crystal	symmetry	method	result
CeThN$_3$H	#156	r²SCAN	formation enthalpy -1.4 eV/atom
ScGaO$_3$	#185	r²SCAN	mean Bader atomic volume of scandium 8.3 Å³; mean Bader atomic volume of gallium 7.9 Å³; mean Bader atomic volume of oxygen 12.7 Å³
CrTa$_2$O$_5$N	#7	r2SCAN+U	electric field gradient V$_{zz}$ at Cr -2.91 ×10²¹ V/m²; asymmetry parameter of the electric field gradient at Cr 0.53; absolute value of the nuclear quadrupole coupling constant of chromium 10.6 MHz; highest nuclear quadrupole resonance frequency of chromium 5.53 MHz; electric field gradient V$_{zz}$ at N -2.91 ×10²¹ V/m²; asymmetry parameter of the electric field gradient at N 0.43
MgZr$_4$N$_5$	#87	r²SCAN	elastic modulus c$_{16}$ 14.7 GPa
Y$_3$Si$_2$S$_8$At	#15	r²SCAN	average Bader charge of Y 2.06 e; average Bader charge of Si 2.73 e; average Bader charge of S -1.39 e; average Bader charge of At -0.53 e
Y$_3$Mg$_3$AuAl$_2$	#189	r²SCAN	B$_0$ 66 GPa
SbAsTeSe$_2$	#160	r2SCAN+rVV10	elastic modulus c$_{11}$ 99.7 GPa; elastic modulus c$_{12}$ 24.7 GPa; elastic modulus c$_{13}$ 19.9 GPa; elastic modulus c$_{33}$ 37.1 GPa; elastic modulus c$_{44}$ 19.1 GPa; elastic modulus c$_{14}$ -9.8 GPa
Ba$_3$TeO$_6$	#148	r²SCAN	calculated lowest direct bandgap 4.39 eV; calculated SOC-corrected band gap 4.21 eV
RaFe$_2$Se$_3$	#6	r2SCAN+rVV10	electron DOS effective mass 7.2 mₑ; effective density of states for electrons at T = 300 K 4.8e+20 cm⁻³; spacing of the two lowest conduction bands in the spin channel of the CBM 0.00 eV; m$_h$* 2.9 mₑ; m*$_{DOS}$,h 5.1 mₑ; effective density of states at the valence band edge at 300 K 2.9e+20 cm⁻³
ZrCoNiSn	#216	r²SCAN	Co-site μ$_{spin}$ magnitude (incl. SOC) 1.50 μ_B
SrMnAgP	#129	r²SCAN	mean Bader atomic volume of strontium 20.0 Å³; mean Bader atomic volume of manganese 12.6 Å³; mean Bader atomic volume of silver 27.8 Å³; mean Bader atomic volume of phosphorus 27.8 Å³
Li$_4$NpO$_5$	#87	r²SCAN	elastic modulus c$_{16}$ -22.7 GPa
CuSn	#62	r²SCAN	formation enthalpy 0.1 eV/atom
InSb$_2$Te	#123	r2SCAN+rVV10	mean Bader atomic volume of indium 22.9 Å³; mean Bader atomic volume of antimony 29.8 Å³; mean Bader atomic volume of tellurium 34.2 Å³
CsCuFeF$_6$	#1	r2SCAN+U shifted to the HSE06 gap	E$_{onset}$ (direct absorption, α = 1/μm) 4.04 eV; calculated optical absorption onset relative to E$_g$ 0.02 eV; E$_{onset}$ (direct absorption, α = 10/μm) 4.88 eV; direct-transition absorption coefficient α(589 nm) 0.00 per μm; ideal PCE at 0.5 μm absorber thickness (direct transitions only) 0.0 %
TiTa$_6$Nb	#38	r²SCAN	elastic modulus c$_{11}$ 244 GPa; elastic modulus c$_{12}$ 148 GPa; elastic modulus c$_{13}$ 144 GPa; elastic modulus c$_{22}$ 255 GPa; elastic modulus c$_{23}$ 134 GPa; elastic modulus c$_{33}$ 252 GPa